Computed values

tetragonal Pd2CaGe2 (space group I4/mmm), +3% biaxial strain in the (001) plane | PET-OMAD-S (machine-learned potential) | volume 18.9 Å3/atom